DFT results

| Compound | Case | Theory | Remark | Result |
|---|---|---|---|---|
| SiF4 adsorbed on Mo(321) precovered with 16.2 Si per nm² | 1.11 nm² cell | optB88-vdW//rev-vdW-DF2 | the same calculation in rev-vdW-DF2 missed its lab check on clean surfaces | adsorption energy (negative values indicate binding) -0.33 eV; adsorption energy relative to that on the clean surface (positive = destabilized) 0.02 eV |
| adsorbed cyclo-C(CH2)CHCHCHCH on the (111) surface of rhodium | - | rev-vdW-DF2 | this method missed its lab check | adsorption energy (negative values indicate binding) -3.69 eV; formation energy referenced to gas-phase CH4 and H2 4.15 eV |
| NH2 on alpha-cristobalite SiO2(101) bearing 4.9 surface F per nm² | coverage 0.61 per nm², intact | r²SCAN+rVV10 | not checked against measurements | E_ads (negative for stable adsorption) -0.30 eV |
| NH3 on hydroxylated rutile SnO2 (110) with 4.7 on-top OH and 4.7 bridging OH groups per nm² | coverage 0.78 per nm², intact | HSE06-D3//r²SCAN+rVV10 | not checked against measurements; depends on the slab's thickness; at best metastable, as a reacted form is lower in r2SCAN+rVV10 | E_ads (negative for stable adsorption) -0.58 eV |
| CH3OH adsorbed on Pt(111) | - | r²SCAN+rVV10//rev-vdW-DF2 | the same calculation in rev-vdW-DF2 missed its lab check | adsorption energy (negative values indicate binding) -0.74 eV; formation energy (gas-phase references: CH4, H2O, H2) 0.54 eV |
| Ru(tmm)(CO)3 adsorbed on Ru(0001) precovered with 3.1 tmm per nm² | 1.59 nm² cell, tmm: trimethylenemethane | RPBE//rev-vdW-DF2 | the same calculation in rev-vdW-DF2 missed its lab check on clean surfaces | adsorption energy (negative values indicate binding) 0.37 eV |
| MeSH adsorbed on diamond(100)-(2×1), with one H on each dimer atom | coverage 0.99 per nm², intact | ωB97M-V//r²SCAN+rVV10 | not checked against measurements | E_ads (negative for stable adsorption) -0.29 eV |
| SiF4 on non-crystalline Si3N4 with surface densities of 4.3 NH2 and 4.3 NH per nm² | coverage 0.86 per nm², intact | r²SCAN+rVV10 | not checked against measurements; one small patch, and a learned potential made the glass; the surface is metastable, as it has a lower form; at best metastable, as a reacted form is lower in r2SCAN+rVV10 | E_ads (negative for stable adsorption) -0.95 eV |